With PBEsol, we obtain for the (11-20) surface plane of trigonal Ir₂Rh₇ (space group P-31m, no. 162) (film 9.3 angstroms in thickness) a workfunction of 5.03 eV.
With BLYP, we obtain for the (001) surface of OsGa2 (space group Fddd) (6.5 Å film) a workfunction of 4.06 eV.
Calculations on a thin (100)-oriented layer of AsNbNi (thickness ~9 Å, Ge replacing the outermost As atoms) with HISS+SOC yield a workfunction of 4.89 eV.
Calculations on the (10-11) surface plane of rhombohedral Ca₂Sr₂Zn₃ (space group R-3m, no. 166) (film 8.9 angstroms in thickness) with optPBE-vdW yield a workfunction of 2.99 eV.
With rVV10, we obtain for a thin (101)-oriented layer of Ag₂Cu₃ (thickness ~8 Å, Ir replacing the outermost Ag atoms) a workfunction of 5.10 eV.
With r2SCAN, we obtain for the (0 0 1) surface plane of tetragonal AlTi (space group I4₁/amd, no. 141) (film 8.7 angstroms in thickness) a workfunction of 4.14 eV.
Calculations on the (100) surface of ZrNi2Si2 (space group I4/mmm) (5.6 Å film) with vdW-DF-cx yield a workfunction of 4.37 eV.
Calculations on the (1 0 0) surface plane of tetragonal As₅HfLa₄ (space group I4, no. 79) (film 4.7 angstroms in thickness) with HSE06 yield a workfunction of 3.12 eV.
Calculations on the (100) surface of V3Co7 (space group C2/m) (12.4 Å film) with PBEsol (remark: doubtful) yield a workfunction of 4.09 eV.
With LDA, we obtain for the (1 1 0) surface plane of tetragonal Ga₈Sn (space group I4/mmm, no. 139) (film 12.3 angstroms in thickness) a workfunction of 4.37 eV.
Calculations on a thin (111)-oriented layer of Al₂BIr₆ (thickness t ≈ 9 Å (ordered-cell indices), Ga substitution at the outermost Al sites) with HSEsol yield a workfunction of 5.35 eV.
Calculations on the (0 0 1) surface plane of cubic SiTa (space group P2₁3, no. 198) (film 7.5 angstroms in thickness) with PBEsol (remark: doubtful) yield a workfunction of 4.13 eV.
Calculations on the (0 0 1) surface plane of tetragonal Pd₂Te (space group I4/mmm, no. 139) (film 16.5 angstroms in thickness) with rev-vdW-DF2 yield a workfunction of 4.51 eV.
With r2SCAN, we obtain for the (100) surface of Zr2Te (space group C2/m) (7.6 Å film) a workfunction of 4.00 eV.
With mBEEF, we obtain for the (0 0 1) surface plane of orthorhombic Ca₂IrSr (space group Cmcm, no. 63) (film 9.2 angstroms in thickness) a workfunction of 2.89 eV.
Calculations on a (010) film of Ti4In (about 8 Å thick ({001} on the underlying tetragonal axes), with Al for the outermost In) with PBEsol yield a workfunction of 3.86 eV.